Computed values

TPSS run on GeO₄Si in Cmmm, (100) surface, 6.1 Å film (remark: doubtful: it includes the strain energy of another functional's geometry) finished: surface energy = 0.89 J/m2
PBEsol run on RuSeTe in Pmn2₁, (010) surface, 12.3 Å film finished: surface energy = 1.22 J/m2
PBE+D3(BJ) run on BrClLi₂ in P4/mmm, (110) surface, 21.4 Å film finished: surface energy = 0.28 J/m2
PBEsol run on Pb₅SSe₂Te₂ in R3m, (112̄0) surface, 6.6 Å film finished: surface energy = 0.49 J/m2